Computed values

Formula & System & Theory & Remark & O 1s binding energy (referenced to the vacuum level of the adsorbate-free surface, calibrated to one measured line) [eV] & O 1s relative binding energy (substrate line set to zero) [eV] & O 1s core-level shift excluding final-state screening, relative to the same line of the substrate [eV] & Final-state term of ΔEB(O 1s) relative to the substrate peak [eV] \\
\hline
a-SiO2 functionalized with OH at 4.1 groups/nm² & surface O atom (bonded to Si, and to Si of the adsorbate; accepting an H bond from O; 0.4 Å below the adsorbate-free surface's top heavy atom) beside the adsorbed product of the step O-SiPh(OMe)2* + H2O → O-SiPh(OH)(OMe)* + MeOH (earlier: SiPh(OMe)3 binds at O-H and loses OMe as MeOH), coverage 0.69 per nm² & r²SCAN ΔSCF on r²SCAN+rVV10 geometries & its lab check passed, but had no case like this; one small patch, and a learned potential made the glass; the surface is metastable, as it has a lower form; the product may have lower forms & 538.33 & 0.13 & 0.22 & -0.09 \\